Computed values

When a short-circuited Mo(110)/wurtzite Al₀.₆₇Sc₀.₃₃N(0001)/Mo(110) capacitor (8 cation planes thick, ordered alloy with zigzag chains of the rarer cation, bcc Mo strained to fit the film, abrupt single-domain model, with W in place of the metal of the electrode's first plane at its top interface, polarized toward the top interface) is calculated with r2SCAN+rVV10 (remark: the same calculation in HSE06 missed its lab check), the electron barrier (interface that the polarization points away from) is 1.09 eV, the electron barrier (interface that the polarization points toward) is 1.50 eV, the hole barrier (interface that the polarization points away from) is 2.27 eV and the hole barrier (interface that the polarization points toward) is 1.85 eV.
When the TiN/o-ZrO₂/TiN stack in short circuit ((001)-oriented Pca2_1 film, Ti-terminated (111) electrodes) (8 cation planes thick, rock-salt TiN strained to fit the film, abrupt single-domain model, polarization counted from cubic fluorite, with 1 O removed for each outermost cation at its top interface, polarized toward the top interface) is calculated with HSE06 band edges on the r2SCAN+rVV10 line-up (remark: this method missed its lab check; a band edge is near the Fermi level in r2SCAN+rVV10, so carriers may spill into the film; electrons in the film probably pin an interface's barrier; the film became distorted at an interface), the electron barrier (interface that the polarization points away from) is 1.27 eV, the electron barrier (interface that the polarization points toward) is 0.55 eV, the hole barrier (interface that the polarization points away from) is 4.29 eV and the hole barrier (interface that the polarization points toward) is 5.01 eV.
When a short-circuited Pt(111)/wurtzite Al₀.₆₇Sc₀.₃₃N(0001)/Pt(111) capacitor (8 cation planes thick, ordered alloy with zigzag chains of the rarer cation, fcc Pt strained to fit the film, single domain, with In in place of all the outermost cations at its top interface, polarized toward the top interface) is calculated with HSE06 band edges on the r2SCAN+rVV10 line-up (remark: this method missed its lab check; a band edge is near the Fermi level in r2SCAN+rVV10, so carriers may spill into the film), the electron barrier (interface that the polarization points away from) is 2.34 eV, the electron barrier (interface that the polarization points toward) is 3.70 eV, the hole barrier (interface that the polarization points away from) is 2.01 eV and the hole barrier (interface that the polarization points toward) is 0.65 eV.
We ran LDA on r2SCAN+rVV10 geometries on a shorted capacitor of polar (Pca21) Hf0.5Zr0.5O2 (111) between Pt(111) electrodes (6 cation planes thick, ordered alloy, fcc Pt strained to fit the film, abrupt single-domain model, polarization counted from cubic fluorite, with La in place of all the outermost cations and 1/2 O removed for each outermost cation at its top interface, polarized toward the top interface) (remark: the same calculation in HSE06 missed its lab check; an electrode reconstructed) and found that its electron barrier (interface that the polarization points away from) is 2.08 eV, its electron barrier (interface that the polarization points toward) is 2.59 eV, its hole barrier (interface that the polarization points away from) is 1.85 eV and its hole barrier (interface that the polarization points toward) is 1.34 eV.